Calculated properties

compound  functional  energy of the broken-symmetry singlet relative to the triplet [kJ/mol]
gaseous WCl4  ωB97M-V//PBE0-D3(BJ)  29.9